Computed values

compound & symmetry & method & result \\
\hline
Ac2RuO6 & P21/c & r2SCAN & ruthenium site moment 1.02 μ_B \\
La-In compound LaIn2 & Imma, #74 & r2SCAN & lanthanum site moment 0.16 μ_B \\
Fe3Rh2Pt3 & Immm & r2SCAN & rhodium site moment 0.69 μ_B \\
NiTi3S6 & R-3 & r2SCAN & nickel site moment 0.94 μ_B; sulfur site moment 0.05 μ_B \\